Simulation summary

| compound | space group | system | theory | remark | result |
|---|---|---|---|---|---|
| (101) face of alpha-cristobalite SiO₂ with 2.4 O-bound trimethylsilyl groups and 2.4 OH groups per square nanometre | - | N atom (in N2O; bonded to N, and to C of the surface; accepting an H bond from O) of reacted N2O (turned into CH3N2O (with CH3 from the slab, on Si)), coverage 0.61 per nm² | PBEsol ΔSCF on r²SCAN+rVV10 geometries | not checked against measurements; one of several forms of this termination; other products may be lower; less sure, as electrons probably drifted into a level that the hole pulls down | core-level N 1s binding-energy shift (relative to N bonded to N in gaseous N2O) -3.31 eV |
| β-silicon nitride | P6₃/m | P replacing Si (P_Si), charge -1, atom: N with 2 Si at 1.62 Å, 1.8 Å from the defect | HSE06 ΔSCF on r²SCAN geometries | such values missed their lab check | core-level N 1s binding-energy shift (relative to the same site in the perfect crystal) -3.12 eV; core-level N 1s binding-energy shift (relative to the mean over N's sites in the perfect crystal) -3.42 eV |